Compound, Symmetry, Case, Theory, Remark, Result
corundum (Al2O3), -, "Al monovacancy, +2 charge state, S = 3/2, symmetry close to C1", r²SCAN on HSE06 geometries, "a lower, rearranged state exists; the state is in doubt", net spin on all the Al atoms -0.04 electrons; net spin on all the O atoms 3.04 electrons
wurtzite AlN, No. 186, "substitutional As on the Al site, -1 charge state, S = 1/2, symmetry close to Cs", HSE06, this charge is never the stable one, net spin on all the Al atoms 0.14 electrons; net spin on all the As atoms 0.47 electrons; net spin on all the N atoms 0.39 electrons